We ran r²SCAN on MnGa12 [Im-3] and found that its average DOS within approximately ±0.4 eV of the Fermi level is 0.378 states/eV per atom, its spin polarization P close to the Fermi level is -10.54 % and its largest on-site spin moment is 3.396 μB.
We ran HSE on SnCdPAs [P1] and found that its calculated largest gap near EF is 0.740 eV and its calculated HOMO-LUMO energy gap ΔEHL is 0.740 eV.
We ran r2SCAN+SOC on TiWSiC₃(112̄0) [P3m1] (film thickness 7.9 Å) and found that its E_vac − EF is 4.10 eV.
When Ti₃SiC(001) [Pnma] (film thickness 17.6 Å) is calculated with r2SCAN+D3(BJ)-ATM, the E_vac − EF is 4.03 eV.
We ran MACE-MPA-0+D3(BJ) (machine-learned potential) on a neutral O vacancy (site 1 of 3) in BaSrGa4O8 [Imm2] (28-atom cell, from the pure elements) and found that its ΔEf is 4.35 eV.
When NiVGe(001) [Pnma] (film thickness 7.0 Å) is calculated with GGA-PBEsol, the E_vac − EF is 4.52 eV.
When the point defect Ge_Ga (next to 3 As and 1 Te) in Ga₅As₃Te₃ [Pmm2] (substitution level 1/15) is calculated with PBEsol+D3(BJ), the average DOS within approximately ±0.4 eV of the Fermi level is 0.154 states/eV per atom.
We ran HSE on TiHfTe₄(110) [Imma] (film thickness 8.3 Å) (remark: doubtful: it includes the strain energy of another functional's geometry) and found that its surface energy γ is 0.33 J/m2.
We ran GGA-PBEsol on Co₈Mn(001) [I4/mmm] (film thickness 5.2 Å) and found that its surface energy γ is 2.90 J/m2.
We ran LDA on PtSbAs(001) [P2₁/c] (film thickness 6.3 Å) and found that its E_vac − EF is 5.03 eV.
When Ge substituting for Ga (next to 2 As and 2 Sb) in Ga2Al2AsSb3 [Pmm2] (1 in 8) is calculated with r2SCAN+D3(BJ), the calculated HOMO-LUMO energy gap ΔEHL is 0.000 eV.
We ran GGA-PBEsol on the point defect Mo_V in W₂VGeSi₅ [I4mm] (substitution level 1/4) and found that its average DOS within approximately ±0.4 eV of the Fermi level is 0.246 states/eV per atom.
We ran PET-MAD-S 1.6 (machine-learned potential) on LuY₇C₃N [R3m] and found that its bulk modulus is 54 GPa.
We ran SCAN on InCuNiHf [F4̄3m] and found that its average DOS within approximately ±0.4 eV of the Fermi level is 0.401 states/eV per atom.
When InGa3P3As [R3m] is calculated with SevenNet-l3i5 (machine-learned potential), the average volume per atom is 22.9 Å³/atom.
When the point defect Mn_Ti (14-fold site) in Ni₃Ti₅ [P4/mmm] (substitution level 1/20) is calculated with r²SCAN, the a is 2.997 angstrom, the lattice constant c is 12.47 angstrom, the mean distance between the dopant and its 14 nearest neighbours is 2.746 angstrom and the per-atom volume change ΔV/V0 is -1.696 %.
When the point defect Cd_Cu in SnCu₂Te₃ [Cm] (substitution level 1/10) is calculated with GGA-PBEsol, the substitution energy E_sub is -0.09 eV.
We ran GGA-PBEsol on a slab cut parallel to the (101) plane of InAg₂Sr₂ (≈9-Å-thick layer with the outermost Sr substituted by Ca, indices in the ordered crystal's lattice basis) and found that its average nearest-neighbor distance ⟨dNN⟩ is 2.923 angstrom, its separation of the outermost nuclei along the surface normal is 8.282 angstrom and its minimum distance d_min from a substitution site to any atom in the rest of the slab is 2.899 angstrom.
When the (311) face of Li₂O (lithium oxide) [Fm3̄m] (film thickness 5.5 Å) is calculated with LDA (remark: doubtful: it includes the strain energy of another functional's geometry), the surface energy γ is 1.64 J/m2.
We ran AK13 on W substituting for Lu in zircon-type LuVO4 [I41/amd] (16.7% W) and found that its total spin magnetic moment of the cell is 3 μB and its largest on-site spin moment is 1.021 μB.
When the (010) surface of CuSnSbSe3 [P21/m] (4.0 Å film) is calculated with HSE, the calculated Eg (direct) is 1.620 eV.
We ran r2SCAN+SOC on Zr₆CN₂(101̄0) [P3̄1m] (film thickness 19.6 Å) (remark: doubtful: it includes the strain energy of another functional's geometry) and found that its surface energy γ is 1.99 J/m2.
We ran GGA-PBEsol on the point defect Co_Al in γ-titanium aluminide (substitution level 1/16) and found that its average DOS within approximately ±0.4 eV of the Fermi level is 0.904 states/eV per atom, its spin polarization P close to the Fermi level is 0.53 %, its total spin magnetic moment of the cell is 0.629 μB and its largest on-site spin moment is 0.489 μB.
When the point defect Si_Ge (9-fold site) in Y₅Ge₆ [Cmmm] (substitution level 1/18) is calculated with r²SCAN, the a is 3.964 angstrom, the b-axis lattice constant is 28.98 angstrom, the lattice constant c is 4.263 angstrom, the mean distance between the dopant and its 9 nearest neighbours is 2.939 angstrom and the per-atom volume change ΔV/V0 is -0.303 %.